Calculated properties

crystal	space group	functional	shear modulus of elasticity [GPa]	Young's modulus E [GPa]	Poisson's ratio	theoretical density [g/cc]	inverse volume compressibility [GPa]	universal anisotropy index A^U
SiNCl	Pca2₁	r2SCAN+rVV10	30.1	71.6	0.19	2.47	27.0	8.7
antiperovskite Pr₃AlC	-	r2SCAN	44.9	109	0.22	5.60	64.4	0.00